With r²SCAN, we obtain for Cr4SbP7 (P1) a density of electronic states g(E) within roughly 0.4 eV on either side of the Fermi level of 0.415 states/eV per atom.
Calculations on Pd1 V1 (No. 123) with TM yield a density of electronic states g(E) within roughly 0.4 eV on either side of the Fermi level of 0.999 states/eV per atom.
Calculations on In2Al4N5Sb (P3m1) with SCAN+rVV10 yield a density of electronic states g(E) within roughly 0.4 eV on either side of the Fermi level of 0.113 states/eV per atom.
With HSE06+D3(BJ), we obtain for Hf1 Nb2 S8 Ta1 (No. 12) (+3% biaxial strain in the (100) plane) a density of electronic states g(E) within roughly 0.4 eV on either side of the Fermi level of 0.329 states/eV per atom.